At the r2SCAN meta-GGA level, TaNbMoRh (No. 99) shows an average Bader volume of Ta of 14.6 Å3, an average Bader volume of Nb of 14.3 Å3, an average Bader volume of Mo of 17.3 Å3 and an average Bader volume of Rh of 19.0 Å3.
At the r2SCAN+U level, TlCoCl₃ (No. 61) shows an average Bader volume of Tl of 31.6 Å3, an average Bader volume of Co of 10.3 Å3 and an average Bader volume of Cl of 27.7 Å3.
At the r2SCAN meta-GGA level, Sr2ErRuO6 (P21/c) shows an average Bader volume of Sr of 16.4 Å3, an average Bader volume of Er of 12.1 Å3, an average Bader volume of Ru of 9.7 Å3 and an average Bader volume of O of 13.4 Å3.
At the r2SCAN+U level, KNiPO₄·H₂O (No. 31) shows an average Bader volume of K of 19.5 Å3, an average Bader volume of Ni of 8.9 Å3, an average Bader volume of H of 1.6 Å3, an average Bader volume of P of 2.8 Å3 and an average Bader volume of O of 14.6 Å3.
According to r2SCAN meta-GGA, Mn3Ni20P6 (Fm-3m) has an average Bader volume of Mn of 11.5 Å3, an average Bader volume of Ni of 11.2 Å3 and an average Bader volume of P of 11.8 Å3.
At the r2SCAN+rVV10 level, C₂₄H₂₄N₂O₂ (No. 2) shows an average Bader volume of C of 9.9 Å3, an average Bader volume of H of 6.3 Å3, an average Bader volume of O of 18.0 Å3 and an average Bader volume of N of 14.3 Å3.
According to r2SCAN+U, Ca₂NiSbO₆ (No. 2) has an average Bader volume of Ca of 11.2 Å3, an average Bader volume of Ni of 7.8 Å3, an average Bader volume of Sb of 8.8 Å3 and an average Bader volume of O of 12.5 Å3.
According to r2SCAN meta-GGA, Nb₄ZnC₂As (No. 187) has an average Bader volume of Nb of 13.3 Å3, an average Bader volume of Zn of 19.5 Å3, an average Bader volume of C of 11.7 Å3 and an average Bader volume of As of 19.4 Å3.